Simulation summary

formula; symmetry; functional; result
Nb₂RhCu; P4/mmm, No. 123; DFT (r2SCAN); ΔH_f -0.21 eV per atom
Heusler LuNi2Sn; Fm-3m; DFT (r2SCAN); "average Bader volume of Lu 13.3 Å^3; average Bader volume of Ni 15.1 Å^3; average Bader volume of Sn 20.2 Å^3"